With HSE06, we obtain for substitutional Sb on the Ge site (site 1 of 4) in Sn2Si5Ge7 (I-4m2) (1/14 substitution) (remark: doubtful: it includes the strain energy of another functional's geometry) a ΔE_sub of 1.1 eV.
Calculations on substitutional Cu on the Sn site in Sr2SnO4 (distrontium stannate) (Cmce) (1/4 substitution) with HSE06 yield a ΔE_sub of 5.9 eV.
With HSE06, we obtain for substitutional Cd on the Mg site (8-fold site) in Mg5Au3 (P6_3/mcm) (1/20 substitution) (remark: doubtful: it includes the strain energy of another functional's geometry) a ΔE_sub of 0.4 eV.
Calculations on Ni substituting for Ge in beta-Ge3N4 (P63/m) (1 in 18) with HSE06 (remark: doubtful: it includes the strain energy of another functional's geometry) yield a ΔE_sub of 3.8 eV.